Simulation summary

DFT (r2SCAN) run on Fe3P in I-4 finished: E_form = -0.26 eV atom⁻¹ [observed: formation enthalpy = -39 kcal/mol, or -0.423 eV/atom (298 K)]
hybrid DFT (HSE06) run on half-Heusler ZrCoSb in F-43m finished: theoretical band gap = 1.57 eV
DFT (r2SCAN) run on Mn6FeCo5 in Immm finished: mass per unit volume = 7.94 g cm⁻³, E_hull (compound itself excluded from the hull) = 132 meV per atom, atomization energy per atom = 4.06 eV atom⁻¹, Fermi-level density of states = 0.56 per eV per atom
DFT (r2SCAN) run on (110)-oriented pyrochlore La2Hf2O7 surface in Fd-3m finished: γ_surf = 1.42 J/m²